First-principles data

## RhFeNi2O6 (space group R3, No. 146), Ni_Rh[0], 40-atom simulation cell
r2SCAN results
mean outward NN displacement Δr around the defect: -0.004 Å
greatest distance moved by any host atom: 0.069 Å